Computed values

Zn2SSe in R3m, -1% biaxial strain in the (0001) plane / MACE-MPA-0+D3(BJ) (machine-learned potential) / atomic volume 20.8 Å³ per atom
Bi1 Hf2 Na1 O6 in Imm2, no. 44, uniaxial [001] strain of -2% / r²SCAN / atomic volume 13.1 Å³ per atom